First-principles data

LDA gives NiV (Pm$\bar{3}$m) (remark: doubtful) an average volume per atom of 11.5 A^3/atom. PET-MAD-S 1.6 (machine-learned potential) predicts that Pd$_5$Ti$_3$ (P4/mmm) (biaxial ε$_∥$ = +1.6%, (110) plane) has an average volume per atom of 15.7 A^3/atom. GGA-PBEsol gives BaPdO3 (P63mc) an average volume per atom of 14.8 A^3/atom. GFN1-xTB (tight binding) predicts that GeSi4C (Cm) has an average volume per atom of 18.6 A^3/atom. WC gives Zn$_2$RhY$_3$ (P4/mmm) an average volume per atom of 21.0 A^3/atom. PET-OMat-S (machine-learned potential) gives Cd$_3$ZnS$_4$ (P6$_3$mc) an average volume per atom of 24.6 A^3/atom. r²SCAN predicts that Zr$_2$O (P$\bar{3}$m1) has an average volume per atom of 16.1 A^3/atom. HISS gives Ir2Zn3 (R-3m) an average volume per atom of 13.8 A^3/atom. GGA-PBEsol gives Zn$_2$PtNi$_3$La$_4$ (Cm) an average volume per atom of 20.2 A^3/atom. PET-OMat-S (machine-learned potential) predicts that Mg3Zn2O5 (R-3m) has an average volume per atom of 9.9 A^3/atom. MACE-MPA-0 (machine-learned potential) gives ScIrNiIn (F-43m) an average volume per atom of 16.4 A^3/atom. GGA-PBEsol predicts that Cd$_2$ZnSe$_3$ (P3m1) has an average volume per atom of 26.1 A^3/atom. r2SCAN+SOC predicts that BaCaAg2As2 (P-3m1) (+1% biaxial strain in the (11-20) plane) has an average volume per atom of 25.2 A^3/atom. GGA-PBEsol predicts that Ru$_2$Sc$_3$Mg (P4/mmm) has an average volume per atom of 18.4 A^3/atom. r²SCAN gives TaNb5AsP5 (Imm2) an average volume per atom of 16.2 A^3/atom. r²SCAN predicts that In$_3$Zn$_3$Co$_3$Zr$_2$Hf (Imm2) (biaxial ε$_∥$ = +1.5%, (001) plane) has an average volume per atom of 16.2 A^3/atom. PBEsol+D3(BJ) gives CdMgO$_2$ (R$\bar{3}$m) an average volume per atom of 10.9 A^3/atom. r²SCAN gives AlPt$_2$Sr$_2$ (Immm) an average volume per atom of 23.9 A^3/atom. GGA-PBEsol predicts that Ag$_2$RuSc$_3$ (P4/mmm) (uniaxially strained by +2% along [001]) has an average volume per atom of 18.2 A^3/atom. GFN1-xTB (tight binding) gives AlP (P4$_2$/mnm) an average volume per atom of 22.5 A^3/atom. PET-MAD-S 1.6 (machine-learned potential) gives Zn$_3$CdSe$_4$ (P3m1) an average volume per atom of 24.2 A^3/atom. r²SCAN predicts that InTa$_3$ (P4/mmm) has an average volume per atom of 18.7 A^3/atom. r²SCAN gives Ga$_3$In$_3$Y$_2$P$_8$ (P3m1) an average volume per atom of 24.9 A^3/atom. r2SCAN+SOC predicts that Ga2AlBAs4 (P3m1) has an average volume per atom of 20.5 A^3/atom.